Simulation summary

We ran r2SCAN on the Hf-Pd-Al compound HfPd8Al2 (space group Immm) and found that its wavelength of the dip in reflectivity is 530 nm and its reflectance at the dip is 51 %. We ran r2SCAN+rVV10 on Sr2IrAl (space group R3m) and found that its wavelength of the dip in reflectivity is 740 nm and its reflectance at the dip is 32 %.